formula & space group & case & measured & functional & remark & highest phonon wavenumber at q = 0 (without LO–TO splitting) [cm-1] \\
\hline
tetragonal scheelite BVO & I4_1/a & +3% biaxial strain in the (110) plane & unstrained BiVO4 (C2/c): highest zone-centre phonon = 820 cm⁻¹ (powder, symmetric V-O stretching, Raman-active modes only, Raman spectroscopy) & DFT-r2SCAN & without LO-TO splitting & 848 \\
TaPtSe3Te & Cm & -3.6% biaxial strain in the (100) plane, other dimensions held & - & r2SCAN+D3(BJ) & without LO-TO splitting & 268 \\
Hg4ZnS4Se & R3m & on the lattice of Cd4ZnS4Se & - & DFT-r2SCAN & without LO-TO splitting & 320 \\
Ta4WMoPt2 & Amm2 & - & - & PET-OMAD-S (machine-learned potential) & without LO-TO splitting & 223 \\